Computed values

r²SCAN+U predicts that rhombohedral BiCuO<sub>3</sub> in R3c, no. 161 has a largest site-resolved magnetic moment of 0.81 Bohr magnetons, a saturation magnetic polarisation J<sub>s</sub> of 0.00 T and an energy of the lowest non-ferromagnetic order relative to the ferromagnetic state of -149 meV per magnetic atom. r²SCAN+rVV10 predicts that rhombohedral NiHfS<sub>3</sub> in R-3, no. 148 has a largest site-resolved magnetic moment of 1.35 Bohr magnetons, a saturation magnetic polarisation J<sub>s</sub> of 0.00 T and an energy of the lowest non-ferromagnetic order relative to the ferromagnetic state of -39 meV per magnetic atom. r2SCAN meta-GGA gives monoclinic Gd<sub>2</sub>NbO<sub>5</sub> in C2/m, no. 12 a largest site-resolved magnetic moment of 6.87 Bohr magnetons, a saturation magnetic polarisation J<sub>s</sub> of 0.00 T and an energy of the lowest non-ferromagnetic order relative to the ferromagnetic state of -3 meV per magnetic atom. r2SCAN meta-GGA predicts that triclinic Ag<sub>4</sub>RuO<sub>5</sub> in P-1, no. 2 has a largest site-resolved magnetic moment of 1.33 Bohr magnetons, a saturation magnetic polarisation J<sub>s</sub> of 0.25 T, a magnitude of the spin polarization at the Fermi level of 4 % and an energy of the lowest non-ferromagnetic order relative to the ferromagnetic state of 13 meV per magnetic atom. r²SCAN+U predicts that hexagonal Li<sub>4</sub>FeRh<sub>5</sub>O<sub>11</sub> in P6<sub>3</sub>/mmc, no. 194 (remark: the magnetic order is undecided) has a largest site-resolved magnetic moment of 3.59 Bohr magnetons and a saturation magnetic polarisation J<sub>s</sub> of 0.00 T. r²SCAN+rVV10 gives monoclinic Mn<sub>3</sub>(SCN)<sub>2</sub>S<sub>2</sub> in C2/m, no. 12 (remark: the magnetic order is undecided) a largest site-resolved magnetic moment of 3.96 Bohr magnetons, a saturation magnetic polarisation J<sub>s</sub> of 0.00 T, a magnitude of the spin polarization at the Fermi level of 0.00 % and an energy of the lowest non-ferromagnetic order relative to the ferromagnetic state of -58.7 meV per magnetic atom. r2SCAN meta-GGA predicts that monoclinic CaTiSe<sub>2</sub> in P2<sub>1</sub>/m, no. 11 has a largest site-resolved magnetic moment of 1.25 Bohr magnetons, a saturation magnetic polarisation J<sub>s</sub> of 0.00 T, a magnitude of the spin polarization at the Fermi level of 12 % and an energy of the lowest non-ferromagnetic order relative to the ferromagnetic state of -61 meV per magnetic atom. r2SCAN meta-GGA gives monoclinic KFeCrV<sub>2</sub>O<sub>8</sub>(OH) in P2<sub>1</sub>/m, no. 11 (remark: the magnetic order is undecided) a largest site-resolved magnetic moment of 3.87 Bohr magnetons, a saturation magnetic polarisation J<sub>s</sub> of 0.12 T and an energy of the lowest non-ferromagnetic order relative to the ferromagnetic state of -24 meV per magnetic atom.